First-principles data

Compound	Case	Functional	Transition-state interatomic distance of the H–Cl bond made in the reaction [Å]	Transition-state interatomic distance of the Si–O bond made in the reaction [Å]	TS bond length of the O–H bond that is cleaved [Å]	TS bond length of the Si–Cl bond that is cleaved [Å]	Lower-bound estimate of the transition structure's imaginary frequency [cm⁻¹]
α-cristobalite SiO₂(101) with single silanols (one OH per surface Si) at 4.9 per nm²	reaction O-H* + O-SiCl3* → (O)2SiCl2* + HCl (later ligand exchange; following O-H* + SiCl4 → O-SiCl3* + HCl; the grafted Si is bonded to one O of the surface), 1.63 nm² surface cell	r2SCAN+rVV10	1.70	1.78	1.08	2.52	206